Calculated properties

At the r²SCAN-D4//ωB97X-D3(BJ) (ωB97X-V for some structures) level, the product complex of the gas-phase protolysis WH2Cl4 + H2 → WH3Cl3 + HCl (singlet) (remark: not checked against measurements) shows a ΔH(298 K) relative to separated reactants of 40.3 kJ/mol.

At the r²SCAN on r²SCAN+rVV10 geometries level, intact adsorbed AlMeCl2 on clean Ru(0001) (areal coverage of 0.99 per square nanometer) (remark: at best metastable, as a reacted form is lower) shows a work function after adsorption of 5.01 eV.

According to CCSD(T)//ωB97X-D3(BJ), the gas-phase electron–OsOF4 collision process yielding the OsF4⁺ fragment ion, a neutral O atom and 2 free electrons (remark: not checked against measurements; some of this molecule's thresholds have a large triples correction; a ground state's spin is unsure) has a 0 K thermochemical limit for the reaction of 16.11 eV.

At the optB88-vdW//rev-vdW-DF2 level, the reaction Al(N(CH3)2)(Cp)* → Al(N(CH3)2)* + (Cp)* on Al-terminated NiAl(100) (remark: the same calculation in rev-vdW-DF2 missed its lab check; an adsorbate's ring lies on the surface, and has nearly left its metal; the saddle is mainly another motion than the bond's breaking) shows an activation energy (Ea) relative to the adsorbed reactant state of 1.08 eV.

At the ωB97X-D3(BJ) level, the vapor-phase addition of SiH4 to the molybdenum complex Mo((CH3)3CN)2(N(CH3)2)2 to form Mo((CH3)3CNH)((CH3)3CN)(N(CH3)2)2(SiH3) shows a Hirshfeld charge of the molybdenum atom in the product of 0.68 e.

At the r²SCAN+rVV10 level, a P atom (bonded to 3 H, and to Si of the surface) of intact adsorbed PH3 on clean (10-10) surface of β-Si3N4 (areal coverage of 0.76 per square nanometer) shows an internuclear distance of the phosphorus-hydrogen bond of 1.40 angstrom, a r(P_ads–Si_surf) of 2.34 angstrom and a z coordinate relative to the highest non-hydrogen atom of the slab without adsorbate of 2.6 angstrom.

At the DFT (r2SCAN) level, an In atom (bonded to 5 O; 3.87 Å from the defect) at interstitial H (charge +1; as a hydroxyl; nearest metals Ga at 2.4 Å, Zn at 2.5 Å, Ga at 3.1 Å, Ga at 3.2 Å and Ga at 3.3 Å) in amorphous 1:4:1 indium-gallium-zinc oxide (remark: not checked against measurements; a learned potential made the glass; includes a lasting rearrangement of the glass; without the cell's charged background, about 0.2 eV higher per unit of positive charge; with the core hole its sign may differ) shows an initial-state contribution to the In 1s binding energy shift from the average over In atoms in the defect-free film of -0.24 eV and a ΔEB(In 1s, initial state) with respect to the same site in the defect-free cell of -0.37 eV.

At the transition-state theory with Eckart tunneling on r²SCAN-D4//ωB97X-D3(BJ) level, the gas-phase abstraction Ti(CH3CH(CH3)O)4 + OH → Ti(CH3CH(CH2)O)(CH3CH(CH3)O)3 + H2O (remark: not checked against measurements; overstated, as the saddle lies below the reactants) shows a log₁₀ of the second-order rate constant (cm³ molecule⁻¹ s⁻¹) in the infinite-pressure limit at 100 °C of -9.3, a log₁₀ of the second-order rate constant (cm³ molecule⁻¹ s⁻¹) in the infinite-pressure limit at 200 °C of -9.4, a log₁₀ of the second-order rate constant (cm³ molecule⁻¹ s⁻¹) in the infinite-pressure limit at 300 °C of -9.7 and a log₁₀ of the second-order rate constant (cm³ molecule⁻¹ s⁻¹) in the infinite-pressure limit at 400 °C of -10.2.

At the r²SCAN molecular dynamics level, a knocked-on phosphorus atom in gallium(III) phosphide in F-43m (PKA coordinated by 4 Ga, 144-atom supercell, 0 K, recoil direction [-0.2 -1 -0.57], 29° from the direction to a bonded neighbor, impact parameter 1.1 Å with the Ga atom 2.1 Å ahead) shows a peak kinetic energy of the most energetic secondary recoil for a primary recoil of 6.91 eV of 2.0 eV, a peak kinetic energy of the most energetic secondary recoil for a primary recoil of 9.95 eV of 2.9 eV, a peak kinetic energy of the most energetic secondary recoil for a primary recoil of 11.9 eV of 3.4 eV, a peak kinetic energy of the most energetic secondary recoil for a primary recoil of 14.3 eV of 3.9 eV, a peak kinetic energy of the most energetic secondary recoil for a primary recoil of 17.2 eV of 4.6 eV and a peak kinetic energy of the most energetic secondary recoil for a primary recoil of 24.8 eV of 6.1 eV.

According to DFT-PBEsol, Zr adatom at a close-packed Al(100) step (remark: the same calculation in r2SCAN+rVV10 missed its lab check on barriers; the adatom is metastable, as it's lower once it enters or rearranges the surface; it may sink or react before it hops) has a step-edge diffusion barrier (hopping along the step's foot) of 0.199 eV, a barrier for adatom descent by rolling over the step edge, from the upper-edge site of 1.719 eV and an exchange barrier for interlayer transport down the step, measured from the upper-edge site of 0.067 eV.

At the hybrid DFT (HSE06) level, a Si vacancy with added H near the interface of SiO2 on 4H-SiC(11-20) (distance 2.3 Å from interface 1 into 4H-SiC) (remark: one site in one model; not checked against measurements) shows a H trapping energy relative to the H interstitial 6.8 Å into 4H-SiC (positive = bound), EF = EC of 4H-SiC of 3.20 eV.

At the rev-vdW-DF2 level, the band of the symmetric Si-C stretch of CH3 bonded to Si (mixed with the motion of the slab's own bonds; symmetric Si-O stretch of O bonded to two Si; one mode per cell) at the reacting site after the step O-H* + SiMe3(OEt) → O-SiMe2(OEt)* + CH4 on hydroxylated α-cristobalite SiO2(101) (single silanols, 4.9 OH/nm²) (lateral cell size 1.6 nm²) (remark: such values missed their lab check in r2SCAN+rVV10; the product may have lower forms; less sure, as it couples to atoms that were held) shows a harmonic frequency of 590 cm^-1.

At the rev-vdW-DF2 level, the reaction HfCp2Cl2(g) + SiH3CH3(g) → HfSi(s) + 15/7 CpH(g) + 2/7 CH4(g) + 2 HCl(g) (remark: this method missed its lab check, putting depositions too far uphill) shows a ΔEel for the reaction of 4.06 eV, a free energy of reaction, ΔGr, at 200 °C and a partial pressure of 1 bar for each gas of 2.37 eV, a free energy of reaction, ΔGr, at 300 °C and a partial pressure of 1 bar for each gas of 2.04 eV and a free energy of reaction, ΔGr, at 400 °C and a partial pressure of 1 bar for each gas of 1.71 eV.

According to r²SCAN molecular dynamics, the recoil ejection of HfBr from the surface of amorphous HfO2 with 6.7 OH per nm², then modified (OH replaced by Br: 0.8 per nm²) (kick along the outward normal to the group HfBr as a whole, which has 6 Hf-O bonds to the surface and whose Hf lies 2.37 Å below the highest atom, 1.19 nm² cell at 0 K, one trajectory after a recoil of 15.79 eV, the departing fragment being the kicked atoms with any ligands that hung on them, less any that have broken away) (remark: may be off, as the trajectory didn't conserve energy well; a learned potential made the glass) has a Δz of the departing fragment at 150.11 fs of 3.51 angstrom, a Δz of the departing fragment at 184.43 fs of 4.01 angstrom, a Δz of the departing fragment at 214.43 fs of 4.51 angstrom, a Δz of the departing fragment at 243.85 fs of 5.01 angstrom and a Δz of the departing fragment at 274.93 fs of 5.52 angstrom.

According to DFT (r2SCAN), an O atom (bonded to 2 In and 1 Ga; 3.72 Å from the defect) at an O vacancy (charge +2; the missing O was bonded to 2 Ga and 1 Zn; nearest metals Ga at 1.7 Å, Ga at 2.3 Å, Zn at 2.5 Å, Ga at 3.4 Å and Zn at 3.7 Å) in amorphous In-Ga-Zn oxide (In:Ga:Zn = 2:3:1) (remark: such values missed their lab check; a learned potential made the glass; includes a lasting rearrangement of the glass) has a ¹⁷O QCC (C_Q) of 4.83 MHz and a quadrupolar asymmetry parameter ηQ of 0.38.

At the r²SCAN + T-matrix level, substitutional Na on the Al site in α-aluminum oxide (charge state -2) (remark: not checked against measurements; the defect's scattering is probably a little low; a charged defect's resonance can depend on the cell's size) shows a lowest-lying phonon scattering resonance frequency, phase-shift derived, sharp or broad of 7.7 THz.

According to ωB97X-D3(BJ), the gas-phase protolysis Rh(acac)(cod) + (CH3)3CNH2 → Rh((CH3)3CNH)(cod) + Hacac (Hacac: acetylacetone (enol), acac: acetylacetonate, cod: 1,5-cyclooctadiene) has a distance between the newly bonded Rh and N atoms in the first product of 1.94 angstrom, a Mayer bond order between the newly bonded Rh and N atoms in the first product of 0.78, a q_Hirshfeld(Rh) in product 1 of 0.35 e, an interatomic distance R(H-O) of the newly created bond in the second product of 1.01 angstrom and a Mayer bond order (MBO) of the newly formed H–O bond in the second product of 0.86.

According to r²SCAN molecular dynamics, the recoil ejection of Mg from the surface of initially bare MgO(100), with O replaced by 2 F at 5.7 per nm² (kick along the outward normal to Mg, 3 Mg-O and 2 Mg-F bonds to the surface, 2.27 Å below the highest atom, 1.41 nm² cell at 0 K, one trajectory at 13.92 eV recoil) has a maximum force opposing ejection of the Mg atom of 5.44 eV/Å, an upward shift of the magnesium atom where the force is largest of 1.61 angstrom, an ejection angle from the surface normal as the Mg clears the surface of 24 degrees, an E∥ of Mg as it clears the surface of 0.16 eV, an E_kin of the slab at the instant the ejected Mg clears the surface of 1.15 eV and a maximum substrate atom displacement at the moment of Mg escape of 0.66 angstrom.

According to r²SCAN ΔSCF, a Ga atom (neighbours O at 1.93, 1.97, 1.98, 2.02 and 2.19 Å; H at 1.67 Å; nearest metal Ga at 2.81 Å; 1.67 Å from the defect) at interstitial H (charge -1; as H on metal; nearest metals Ga at 1.7 Å, Zn at 1.8 Å, Ga at 2.2 Å, Zn at 3.0 Å and Ga at 3.1 Å) in amorphous Ga-Zn oxide (Ga:Zn = 2:1) (remark: not checked against measurements; a learned potential made the glass; usually not the lowest form at this charge; without the cell's charged background, about 0.2 eV higher per unit of positive charge) has an EB(Ga 2p) − ⟨EB(Ga 2p, defect-free film)⟩ of -1.00 eV.

According to transition-state theory on r²SCAN+rVV10, the reaction C2H5* + H* → C2H6(g) (recombinative desorption) at two top atoms that face each other across a trough (Al-C2H5 and As-H) on otherwise clean AlAs(110) surface (1.36 nm² slab cell) (remark: this method missed its lab check on barriers) has a log10(k/s⁻¹) at 400 °C of 5.9, a log10(k/s⁻¹) at 550 °C of 7.1 and a log10(k/s⁻¹) at 700 °C of 7.9.

According to HSE06 on r²SCAN geometries, an O atom (bonded to 2 In and 1 Ga; 2.77 Å from the defect) at an O vacancy (charge 0; the missing O was bonded to 2 In and 1 Ga; nearest metals Ga at 1.6 Å, In at 1.7 Å, In at 2.7 Å, In at 2.9 Å and Ga at 3.4 Å) in amorphous In-Ga oxide (In:Ga = 1:2) (remark: such values missed their lab check; a learned potential made the glass; the sign means little, as η is near 1) has a ¹⁷O QCC (C_Q) of 5.61 MHz.

According to r²SCAN+rVV10, wurtzite AlN doped with 33.3% Y on the cation sites ((0001) film, -3% biaxial strain, Al32Y16N48 SQS cell, homogeneous polarization switching via the h-BN-like structure) (remark: not checked against measurements) has a transition-state energy for polarization switching, relative to the initial polar state of 476.0 meV per formula unit and a reaction energy of polarization switching, E_final − E_initial, without dopant rearrangement of 4.4 meV per formula unit.

According to r²SCAN-D4/SMD//B3LYP-D4, the aqueous oxidation of the Si-Ge bond of Si(OH)F2-GeH3 (a cluster model of SiGe) by peracetic acid (3 further explicit waters, etchant at 1 mol/L, multistep oxidation) (remark: this method missed its lab check) has a Gibbs free energy of the reactant complex relative to the separated reactants at 25 °C of 13.8 kJ/mol, a relative Gibbs energy of TS1 (Si-O bond forming and H transfer, 25 °C, separated reactants taken as zero) of 36.6 kJ/mol, a ΔG of the adduct intermediate with respect to the separate reactants at 25 °C of 14.8 kJ/mol, a TS2 free energy at 25 °C referenced to infinitely separated reactants (Ge-O bond making, Si-Ge and O-O bond breaking) of 10.6 kJ/mol and a G_rel of the product complex (25 °C, reference: infinitely separated reactants) of -453.7 kJ/mol.

At the PBEsol on HSE06 geometries level, a pair made of substitutional Si on the Hf site and substitutional Mg on the Hf site in HZO in Pc (polar orthorhombic phase, Hf and Zr in alternate (001) planes, charge -1, spin 1/2, about C1 symmetry, nucleus: Mg with 6 O at 2.02 to 2.42 Å, part of the defect, 5.24 Å from the atom with the most spin) (remark: this charge is never the stable one) shows a ²⁵Mg quadrupolar coupling constant CQ of 4.72 MHz and a net spin within the atom's Voronoi cell of 0.000 electrons.